Computed values

A sheet of Ti2Mo3S10 [Cm] (1 layer) was studied in rVV10, where its ionisation energy equals 6.23 eV. a (100)-oriented CdSr2As2 surface [No. 36] (8.8 Å thick film) was studied in DFT (LDA), where its ionisation energy equals 3.58 eV. a (010)-oriented ordered Sc0.5In0.5N surface [No. 26] (18.3 Å thick film) was studied in HISS, where its ionisation energy equals 6.04 eV. Zinc-site indium in a sheet of ZnSnS2 (sublattice concentration 1/8) was studied in HSE12 (remark: doubtful), where its ionisation energy equals 5.36 eV. a (111)-oriented cubic cesium hafnium bromide surface (12.4 Å thick film) was studied in rMS-RPBEl, where its ionisation energy equals 6.31 eV. Within HISS, a (110)-oriented β-cobalt pyroarsenate surface [No. 12] (5.0 Å thick film) is found to have an ionisation energy of 8.81 eV. A two-dimensional crystal of Pb4O2SBr2 [No. 12] (number of layers: 1) was studied in rVV10, where its ionisation energy equals 5.65 eV. a (010)-oriented CsCl2 surface [No. 12] (11.8 Å thick film) was studied in HSE03, where its ionisation energy equals 5.94 eV. Within DFT-r2SCAN, the (110) surface of GeSiC [I41md] (4.7 Å film) is found to have an ionisation energy of 3.89 eV. The (100) facet of thallium hexafluoroantimonate (TlSbF6) [No. 12] (15.3 Å thick film) was studied in TASK, where its ionisation energy equals 9.14 eV. A two-dimensional crystal of ZrSnBr6 [No. 12] (number of layers: 2) was studied in rVV10, where its ionisation energy equals 6.46 eV. A neutral selenium-on-sulfur antisite (site 2 of 5) in a sheet of TiHf2S5Se (calculated in a cell of 27 atoms) was studied in DFT-r2SCAN, where its ionisation energy equals 6.26 eV. Within rVV10, a sheet of In2Te3 [C2/m] (2 layers) is found to have an ionisation energy of 5.00 eV. Within HSE12, a two-dimensional crystal of ordered MoS0.5Te1.5 (remark: doubtful) is found to have an ionisation energy of 5.74 eV. A two-dimensional crystal of PtAcI was studied in revTPSS, where its ionisation energy equals 4.70 eV. The (001) facet of cesium tetrabromogallate (CsGaBr4) [No. 62] (10.0 Å thick film) was studied in PBEsol+SOC, where its ionisation energy equals 7.02 eV.